DFT results

formula	symmetry	system	method	remark	result
Hf3O	R-3c	-	the bands' velocities (r²SCAN, with PBEsol's spin-orbit correction)	-	plasma energy in r2SCAN, with any correction for spin-orbit coupling 2.06 eV
PdAu3	I4/mmm	(110) surface	r²SCAN+rVV10	-	surface energy 1.61 J/m²
Ho3GaO6	Cmc2_1	-	r²SCANh	-	density 8.51 g/cm³; energy above competing phases 1 meV/atom
Ti4FeZn	P4/mmm	-	r2SCAN	-	mean ε2 of the transitions between bands from 800 to 2500 nm 31.8; mean absorption of a small sphere in water from 700 to 1350 nm 3.9 μm² per μm³; mean absorption of a small sphere in water from 400 to 700 nm 11.7 μm² per μm³
MgRh6P4(11-21) slab	P-6m2	-	r2SCAN	-	surface energy 1.48 J/m²
Sr2GdBiO6	P2_1/c	-	r2SCAN	the magnetic order is undecided	largest atomic moment 6.84 μB; magnetisation 0.00 T; lead of parallel spins over the best other order 0.0 meV per magnetic atom
LiMg3Ga3(112) slab	C2/m	-	r2SCAN	-	surface energy 0.67 J/m²
SrYGa3O7	Cmm2	-	r²SCAN+rVV10	-	density 5.07 g/cm³; energy above competing phases 36 meV/atom; cohesive energy 5.66 eV/atom
β′-arsenic telluride	-	-	r²SCAN+rVV10 with the gap of HSE06, with independent particles	-	film's extinction coefficient k at 193 nm 1.43; film's refractive index n at 193 nm 0.87
Ag2CdSiS4	I-42m	-	phonons at Γ and the response to a field (r²SCAN)	-	static permittivity, as AMSET was given it 8.9; polar phonon's effective energy 29 meV
CuGa2AsTe2	I-4m2	-	r²SCAN+rVV10	-	volume 25.4 Å³ per atom
SrFeIrO6	P312	-	Boltzmann equation in r²SCAN	without scattering by spins	ratio of the best direction's lattice thermal conductivity to the worst's at 300 K by the Boltzmann equation in r2SCAN 2.01; lattice thermal conductivity in its worst direction at 300 K by the Boltzmann equation in r2SCAN 3.75 W/(m K); mean lattice thermal conductivity in r2SCAN at 300 K 6.27 W/(m K)
CuMg2InS4	Pmn2_1	-	r²SCAN+rVV10	-	Debye mean of the sound speeds 2.87 km/s; highest sound speed in any direction 5.77 km/s; lowest sound speed in any direction 2.35 km/s; acoustic impedance of a polycrystal 18.1 MRayl; least lattice thermal conductivity at 300 K by Cahill's model 0.68 W/(m K)
Sr2ZnIrO6	P2_1/c	-	r2SCAN	-	volume 12.4 Å³ per atom
V3MoO6	R3	-	r2SCAN	-	largest atomic moment 1.49 μB; magnetisation 0.00 T
In2AlSb3	I-4m2	-	HSE06	-	theoretical least direct gap 0.94 eV
BaZr(BO3)2	R-3c	-	r²SCAN with the gap of HSE06, with independent particles	-	highest principal refractive index at 633 nm 1.82
Li8TaNb7O24	R3	(10-11) surface	r2SCAN	-	surface energy 0.92 J/m²
MgCd2Te3	Cc	-	Boltzmann equation in the hybrid HSE06	-	ratio of the best direction's lattice thermal conductivity to the worst's at 300 K by the Boltzmann equation in HSE06 1.12; lattice thermal conductivity in its worst direction at 300 K by the Boltzmann equation in HSE06 4.36 W/(m K); mean width of the phonons, as a share of their frequency, at 300 K by the Boltzmann equation in HSE06 1.40 %; mean lattice thermal conductivity in HSE06 at 300 K 4.62 W/(m K)
FeV(PO4)2F2	P-1	-	r²SCAN+U	-	shear modulus 41 GPa; Young's modulus 101 GPa
Ni3GeS	Pmc2_1	-	r²SCAN+rVV10	-	width of the hyperbolic range of photon energy 0.00 eV; chroma C* 2; lightness L* 78; redness a* -2; yellowness b* 2; least plasma energy over polarisations 2.09 eV
Zr6ZnBi2	P-62m	-	r2SCAN	-	phonon-limited resistivity at 300 K 43.6 μΩ cm
Li3CuFe2O6	C2/m	-	Boltzmann equation in r²SCAN+U	-	share of the lattice thermal conductivity that is tunnelling between modes at 300 K by the Boltzmann equation in r2SCAN+U 7.35 %; mean width of the phonons, as a share of their frequency, at 300 K by the Boltzmann equation in r2SCAN+U 3.04 %
TlSc3N2	P6_3/mmc	temperature: 300, mass of: Tl, mass: 27.0	Boltzmann equation in the hybrid HSE06, with Tl's mass set to 27	without scattering by electrons; metallic, and in good metals electrons carry most of the heat; the lattice part leaves out scattering by electrons, so may be too high	lattice thermal conductivity along b at 300 K by the Boltzmann equation in HSE06, with one element's mass changed 27.78 W/(m K); lattice thermal conductivity along c at 300 K by the Boltzmann equation in HSE06, with one element's mass changed 10.11 W/(m K)